Computed values

Within OFR2, RbYbSe2 [R-3m] (+1% biaxial strain in the (0001) plane, other dimensions held) (remark: 4f levels left out) is found to have a ΔE vs. the undeformed cell of 1.781 meV/atom and a mean in-plane stress σ∥ (positive = tensile) of 1.017 GPa.

Within GFN1-xTB (tight binding), tetradymite-type Bi2Te2Se [R-3m] (+0.75% uniaxial strain along [1-100]) is found to have a ΔE vs. the undeformed cell of 0.166 meV/atom and a stress along the uniaxial loading direction (positive for tension) of 0.247 GPa.

Within MACE-MPA-0 (machine-learned potential), strontium oxide (SrO4) [C2/c] ([100], [010] shear strain component = +3.6%) (remark: doubtful: it relaxed to a cell whose proportions differ from the given one's by over 8%) is found to have a ΔE vs. the undeformed cell of 0.518 meV/atom and a shear stress component of 0.377 GPa.

Ni3In4Sn [P4mm] (+0.75% uniaxial strain along [110]) was studied in SevenNet-0 (machine-learned potential), where its ΔE vs. the undeformed cell equals 0.154 meV/atom and its stress along the uniaxial loading direction (positive for tension) equals 0.350 GPa.

Within MACE-MPA-0 (machine-learned potential), Ba3Sr2CaPd3Ag3 [C2] ((100) in-plane biaxial strain of -1%) is found to have a ΔE vs. the undeformed cell of 1.116 meV/atom and a mean in-plane stress σ∥ (positive = tensile) of -0.582 GPa.

CdHg3STe3 [Amm2] (+2% biaxial strain parallel to (001), zero out-of-plane strain) was studied in Stillinger-Weber (force field), where its ΔE vs. the undeformed cell equals 7.937 meV/atom and its mean in-plane stress σ∥ (positive = tensile) equals 1.937 GPa.

lithium magnesium bromide (Li2MgBr4) [Cmmm] (uniaxial [010] strain of +0.8%) was studied in r2SCAN, where its ΔE vs. the undeformed cell equals 0.123 meV/atom and its stress along the uniaxial loading direction (positive for tension) equals 0.224 GPa.

Within LDA, wurtzite CdO [P63mc] (+2% uniaxial strain along [11-20], other dimensions held) is found to have a ΔE vs. the undeformed cell of 2.835 meV/atom and a stress along the uniaxial loading direction (positive for tension) of 3.013 GPa.

Within r2SCAN, lead tin magnesium telluride (PbSnMgTe3) [Imm2] ((100) in-plane biaxial strain of +3%) is found to have a ΔE vs. the undeformed cell of 13.59 meV/atom and a mean in-plane stress σ∥ (positive = tensile) of 2.204 GPa.

intermetallic MgIrRhAl [F-43m] ((001) in-plane biaxial strain of +3%) was studied in PET-OMat-S (machine-learned potential), where its ΔE vs. the undeformed cell equals 23.82 meV/atom and its mean in-plane stress σ∥ (positive = tensile) equals 8.793 GPa.

Within MACE-MPA-0 (machine-learned potential), titanium niobium silicide (TiNbSi4) [C2/m] ((001) in-plane biaxial strain of +1.5%) is found to have a ΔE vs. the undeformed cell of 4.931 meV/atom and a mean in-plane stress σ∥ (positive = tensile) of 3.560 GPa.

Within EAM (force field), Fe3Co3Ni [I4mm] (+2.4% biaxial strain in the (110) plane, other dimensions held) is found to have a ΔE vs. the undeformed cell of 11.52 meV/atom and a mean in-plane stress σ∥ (positive = tensile) of 6.385 GPa.

Ga4Al2As3Sb3 [P3m1] ((0001) in-plane biaxial strain of +3%) was studied in r2SCAN, where its ΔE vs. the undeformed cell equals 18.56 meV/atom and its mean in-plane stress σ∥ (positive = tensile) equals 3.664 GPa.

Within CHGNet 0.3.0 (machine-learned potential), magnesium zinc cobalt sulfide (MgZnCo4S8) [F-43m] ((111) in-plane biaxial strain of -1%) is found to have a ΔE vs. the undeformed cell of 1.295 meV/atom and a mean in-plane stress σ∥ (positive = tensile) of -1.143 GPa.

NbCrN [P4/nmm] (+1.6% biaxial strain in the (100) plane) was studied in PET-OMat-S (machine-learned potential), where its ΔE vs. the undeformed cell equals 6.997 meV/atom and its mean in-plane stress σ∥ (positive = tensile) equals 6.044 GPa.

iron cobalt silicide (FeCoSi) [Pnma] ((010) in-plane biaxial strain of +2.4%) was studied in MACE-MPA-0 (machine-learned potential), where its ΔE vs. the undeformed cell equals 10.85 meV/atom and its mean in-plane stress σ∥ (positive = tensile) equals 6.084 GPa.

Within MACE-MPA-0 (machine-learned potential), MAX-phase V2GaC ((10-10) in-plane biaxial strain of -2.4%) is found to have a ΔE vs. the undeformed cell of 13.70 meV/atom and a mean in-plane stress σ∥ (positive = tensile) of -7.810 GPa.

PbMgSn3Se2Te3 [Amm2] ((001) in-plane biaxial strain of -0.5%) was studied in r2SCAN (remark: doubtful), where its ΔE vs. the undeformed cell equals 0.631 meV/atom.

Within MACE-MPA-0 (machine-learned potential), intermetallic UV2 [Fd-3m] (uniaxially strained by +4.5% along [001], zero transverse strain) is found to have a ΔE vs. the undeformed cell of 17.34 meV/atom and a stress along the uniaxial loading direction (positive for tension) of 7.146 GPa.

Within PBEsol, Cu4P3S4 [P-1] ((001) in-plane biaxial strain of -0.8%) is found to have a ΔE vs. the undeformed cell of 0.807 meV/atom and a mean in-plane stress σ∥ (positive = tensile) of -0.831 GPa.

Within PBEsol, Ba2Ru2AsPF2 [Imma] ([100], [001] shear strain component = +3%) is found to have a ΔE vs. the undeformed cell of 2.102 meV/atom and a shear stress component of 1.153 GPa.

Within r2SCAN, Zn2SiO4-V [Imma] (-1.5% biaxial strain in the (001) plane) is found to have a ΔE vs. the undeformed cell of 4.230 meV/atom and a mean in-plane stress σ∥ (positive = tensile) of -4.633 GPa.

Within PET-OMat-S (machine-learned potential), uranium technetium carbide (UTcC2) [Pnma] ([001], [100] shear strain component = +3%) is found to have a ΔE vs. the undeformed cell of 5.846 meV/atom and a shear stress component of 5.176 GPa.

MoRh3Al2 [P4/mmm] (+1.5% uniaxial strain along [001]) was studied in MACE-MPA-0 (machine-learned potential), where its ΔE vs. the undeformed cell equals 2.080 meV/atom and its stress along the uniaxial loading direction (positive for tension) equals 3.190 GPa.

Fe2TeSeS2 [Pm] (+3% biaxial strain parallel to (100), zero out-of-plane strain) was studied in r2SCAN, where its ΔE vs. the undeformed cell equals 25.61 meV/atom and its mean in-plane stress σ∥ (positive = tensile) equals 7.936 GPa.

BaZnSi [P63/mmc] (-1.2% biaxial strain in the (10-10) plane) was studied in MACE-MPA-0 (machine-learned potential), where its ΔE vs. the undeformed cell equals 2.252 meV/atom and its mean in-plane stress σ∥ (positive = tensile) equals -1.111 GPa.

Cd3Zn3Se5Te [P3m1] (-0.8% biaxial strain in the (0001) plane) was studied in Stillinger-Weber (force field), where its ΔE vs. the undeformed cell equals 1.394 meV/atom and its mean in-plane stress σ∥ (positive = tensile) equals -1.075 GPa.

Within GFN1-xTB (tight binding), B20 CoSi [P213] (+3% biaxial strain in the (110) plane, other dimensions held) is found to have a ΔE vs. the undeformed cell of 25.22 meV/atom and a mean in-plane stress σ∥ (positive = tensile) of 10.64 GPa.

Within CHGNet 0.3.0 (machine-learned potential), CaRu2S5O [Cm] (uniaxial [100] strain of -1%) is found to have a ΔE vs. the undeformed cell of 0.289 meV/atom and a stress along the uniaxial loading direction (positive for tension) of -0.533 GPa.

Within rVV10, CH3Cl3Sn [Pnma] ([001], [010] shear strain component = +1.2%) is found to have a ΔE vs. the undeformed cell of 0.047 meV/atom and a shear stress component of 0.062 GPa.

barium titanium sulfide (BaTiS4) [C2/c] ((100) in-plane biaxial strain of -1%) was studied in MACE-MPA-0 (machine-learned potential), where its ΔE vs. the undeformed cell equals 1.051 meV/atom and its mean in-plane stress σ∥ (positive = tensile) equals -0.618 GPa.

Within SevenNet-0 (machine-learned potential), Ca2HfTiO6 [I4/m] (+0.8% uniaxial strain along [100]) is found to have a ΔE vs. the undeformed cell of 0.459 meV/atom and a stress along the uniaxial loading direction (positive for tension) of 1.496 GPa.